Calculated properties

PBEsol gives the (100) MnGaGe surface (space group P4/nmm, no. 129) (slab thickness = 5.9 Å) an E_vac − EF of 4.52 eV.
rVV10 predicts that a free-standing 2D crystal of berndtite (stannic sulfide) (space group P-3m1, no. 164) (3-layer stack) has an energy of cleavage of 0.36 J m⁻².
BLYP predicts that the (010) Na2CdCl4 surface (space group Pbam, no. 55) (slab thickness = 17.7 Å) has a computed electronic band gap of 3.47 eV.
PBEsol predicts that MnCo3 (space group Pm-3m, no. 221) (remark: doubtful) has a density of states within about 0.2 eV of the Fermi energy of 1.922 states/eV per atom and an avg. Fermi velocity vF of 2.176 10⁵ m/s.
SevenNet-0 (machine-learned potential) predicts that a neutral Si interstitial in WSiC2 (space group P63mc) (32-atom cell, from the pure elements) has a formation enthalpy of 1.65 eV.
PBEsol gives Ge substituting for Si (next to 1 Mo, 5 Si and 4 W) in WMoSi4 (space group Cmme) (12.5% Ge) a density of states within about 0.4 eV of the Fermi energy of 0.136 states/eV per atom.
AM05 gives the (010) PbSi2Ge3 surface (space group Imm2, no. 44) (slab thickness = 6.1 Å) a density of states within about 0.2 eV of the Fermi energy of 0.276 states/eV per atom.
LDA gives Mg substituting for Mo in Mo (space group Im-3m) (1 in 32) a density of states within about 0.4 eV of the Fermi energy of 0.580 states/eV per atom.